| compound | system | functional | remark | electronic part (gas phase) of the Gibbs activation barrier at 25 °C [kJ/mol] | solvation contribution to the Gibbs free energy of activation (implicit solvent, 25 °C) [kJ/mol] | ZPE correction to the activation free energy at 25 °C [kJ/mol] | thermal enthalpy correction to ΔG‡ (excluding ZPE) at 25 °C [kJ/mol] | −TΔ‡S (25 °C) [kJ/mol] |
|---|---|---|---|---|---|---|---|---|
| HF-induced splitting of the Si–N bond in a water-solvated silicon nitride cluster (Si(OH)3-NHSiH3) | extra explicit waters: 2, etchant: 1 M, mechanism: associative | ωB97M-V/SMD//B3LYP-D4 | this method missed its lab check; ωB97M-V's Si-N barriers are far below those from measured etch rates | -28.4 | 13.6 | 17.1 | -4.6 | 58.3 |